Computed values

Q: What does HSE06 on r2SCAN geometries give for an O atom (bonded to 1 In and 2 Ga; 3.35 Å from the defect) at interstitial H (charge -1; as a hydroxyl; nearest metals Zn at 2.3 Å, Ga at 2.3 Å, Ga at 2.5 Å, Ga at 2.6 Å and Zn at 2.9 Å) in non-crystalline InGaZnO4 (remark: such values missed their lab check; a learned potential made the glass; it may ionize in a larger cell; metals trap two of the electrons, and in HSE06 such forms are almost never as stable as charge +1)?
A: The C_Q(¹⁷O) is 6.39 MHz.